Task: estimate the B2GP-PLYP-D3(BJ)//ωB97X-D3(BJ) result for the gas-phase dissociative electron attachment e⁻ + PMe2(OtBu) → PMe2 + OtBu⁻ (remark: not checked against measurements).
Answer: Eth (thermochemical, 0 K) 1.84 eV

Task: estimate the r2SCAN-D4//ωB97X-D3(BJ) result for the gas-phase dissociative electron attachment e⁻ + COBr → CBr⁻ + O (remark: not checked against measurements).
Answer: Eth (thermochemical, 0 K) 6.04 eV

Q: What does ωB97M-V//ωB97X-D3(BJ) give for the gas-phase electron-impact dissociative ionization e + NbOBr3 → NbOBr2⁺ + Br + 2e (remark: not checked against measurements)?
A: The Eth (thermochemical, 0 K) is 12.21 eV.

Task: estimate the ωB97M-V//ωB97X-D3(BJ) result for NH2⁻ formation from gaseous ZnF(NH2) by electron-induced ion-pair dissociation, leaving ZnF⁺ (remark: not checked against measurements).
Answer: Eth (thermochemical, 0 K) 12.24 eV

Task: estimate the PBE0-D3(BJ)//ωB97X-D3(BJ) result for the gas-phase ion-pair formation e⁻ + BiOF → BiF⁺ + O⁻ + e⁻ (remark: not checked against measurements).
Answer: Eth (thermochemical, 0 K) 10.49 eV

Q: What does r2SCAN-D4//ωB97X-D3(BJ) give for the gas-phase dissociative electron attachment e⁻ + TaF5(NHMe2) → TaF5⁻ + HNMe2 (remark: not checked against measurements)?
A: The Eth (thermochemical, 0 K) is 0.44 eV.

Task: estimate the r2SCAN-D4//ωB97X-D3(BJ) result for the gas-phase dissociative ionization e⁻ + RhMe2 → RhMe + CH3⁺ + 2 e⁻ (remark: not checked against measurements; a ground state's spin is unsure).
Answer: Eth (thermochemical, 0 K) 12.51 eV

Task: estimate the ωB97M-V//ωB97X-D3(BJ) result for the gas-phase dissociative ionization e⁻ + Hf(NMe2)2(OH)2 → Hf(NMe2)2(OH) + OH⁺ + 2 e⁻ (remark: not checked against measurements).
Answer: Eth (thermochemical, 0 K) 18.74 eV